amorphous SiO2, one H2 molecule, at one cell's bottleneck, in a ring of 7 Si and 7 O atoms, centred 2.27 Å from the nearest atom of the undisturbed glass, closest contact H to O 2.11 Å | PBE0-D3(BJ) on r2SCAN+rVV10 geometries (remark: not checked against measurements; a learned potential made the glass) | bottleneck energy of the easiest permeation path through the glass, relative to the permeant in vacuum 0.28 eV | energy barrier for diffusion along the easiest path through the glass (highest point minus lowest-energy site) 0.44 eV
amorphous porous organosilicate (SiCOH) with a 2:3 molar ratio of methyl groups to silicon (Si27C18O45H54 structural model), one triplet O2 molecule, at one cell's bottleneck, centred 2.79 Å from the nearest atom of the undisturbed glass, closest contact O to H 2.81 Å | r2SCAN+rVV10 (remark: not checked against measurements; the glass is a bond-switching model; the search can miss sites where the gas takes an electron or reacts; the top is approximate, as no saddle converged) | bottleneck energy of the easiest permeation path through the glass, relative to the permeant in vacuum -0.14 eV | energy barrier for diffusion along the easiest path through the glass (highest point minus lowest-energy site) 0.10 eV | zero-point contribution to the permeation barrier 0.01 eV
amorphous SiBCN containing 8 atomic percent hydrogen (modeled as Si28B24N54C8H10), one CH4 molecule, at one cell's bottleneck, in a ring of 8 Si, 3 B and 11 N atoms, centred 1.61 Å from the nearest atom of the undisturbed glass, closest contact H to H 1.89 Å | rev-vdW-DF2 on r2SCAN+rVV10 geometries (remark: not checked against measurements; the glass is a bond-switching model; for the intact gas, which may also react with the glass) | bottleneck energy of the easiest permeation path through the glass, relative to the permeant in vacuum 2.09 eV
borophosphosilicate glass (Si28B6P4O75, B:P:Si = 3:2:14), one Kr atom, at one cell's bottleneck, in a ring of 7 Si, 1 B, 3 P and 11 O atoms, centred 2.3 Å from the nearest atom of the undisturbed glass, closest contact Kr to O 2.76 Å | rev-vdW-DF2 on r2SCAN+rVV10 geometries (remark: not checked against measurements; the glass is a bond-switching model) | bottleneck energy of the easiest permeation path through the glass, relative to the permeant in vacuum 1.10 eV | energy barrier for diffusion along the easiest path through the glass (highest point minus lowest-energy site) 1.28 eV
amorphous SiOCN containing 11 atomic percent hydrogen (modeled as Si40O40N18C10H14), one N2 molecule, at one cell's bottleneck, in a ring of 11 Si, 2 C, 2 N and 7 O atoms, centred 2.24 Å from the nearest atom of the undisturbed glass, closest contact N to H 2.41 Å | r2SCAN+rVV10 (remark: not checked against measurements; the glass is a bond-switching model; for the intact gas, which may also react with the glass) | bottleneck energy of the easiest permeation path through the glass, relative to the permeant in vacuum 0.16 eV | energy barrier for diffusion along the easiest path through the glass (highest point minus lowest-energy site) 0.47 eV | zero-point contribution to the permeation barrier 0.04 eV
SiCO glass without hydrogen (carbon content 9 at.%, represented by Si42C10O64), one H2 molecule, at one cell's bottleneck, in a ring of 7 Si and 7 O atoms, centred 2.3 Å from the nearest atom of the undisturbed glass, closest contact H to O 2.21 Å | PBE0-D3(BJ) on r2SCAN+rVV10 geometries (remark: not checked against measurements; the glass is a bond-switching model) | bottleneck energy of the easiest permeation path through the glass, relative to the permeant in vacuum 0.18 eV | energy barrier for diffusion along the easiest path through the glass (highest point minus lowest-energy site) 0.33 eV
non-crystalline SiC hydrogenated to 42 at.% H (cell formula Si40C44H60), one H2O molecule, at one cell's bottleneck, in a ring of 9 Si and 9 C atoms, centred 1.53 Å from the nearest atom of the undisturbed glass, closest contact H to H 1.79 Å | PBE0-D3(BJ) on r2SCAN+rVV10 geometries (remark: not checked against measurements; the glass is a bond-switching model) | bottleneck energy of the easiest permeation path through the glass, relative to the permeant in vacuum 0.96 eV | energy barrier for diffusion along the easiest path through the glass (highest point minus lowest-energy site) 1.40 eV
hydrogenated amorphous silicon nitride (SiN:H) with 20% H (modelled as Si44N62H26), one triplet O2 molecule, at one cell's bottleneck, in a ring of 9 Si and 9 N atoms, centred 1.79 Å from the nearest atom of the undisturbed glass, closest contact O to H 1.99 Å | PBE0-D3(BJ) on r2SCAN+rVV10 geometries (remark: not checked against measurements; the glass is a bond-switching model; the search can miss sites where the gas takes an electron or reacts; for the intact gas, which may also react with the glass) | bottleneck energy of the easiest permeation path through the glass, relative to the permeant in vacuum 0.91 eV | energy barrier for diffusion along the easiest path through the glass (highest point minus lowest-energy site) 1.19 eV
phosphorus-doped oxide (PSG) with 1 P per 8 Si (Si32P4O74 cell), one Ne atom, at one cell's bottleneck, in a ring of 9 Si, 1 P and 10 O atoms, centred 2.15 Å from the nearest atom of the undisturbed glass, closest contact Ne to O 2.46 Å | r2SCAN+rVV10 (remark: not checked against measurements; the glass is a bond-switching model) | bottleneck energy of the easiest permeation path through the glass, relative to the permeant in vacuum 0.26 eV | energy barrier for diffusion along the easiest path through the glass (highest point minus lowest-energy site) 0.42 eV | zero-point contribution to the permeation barrier 0.02 eV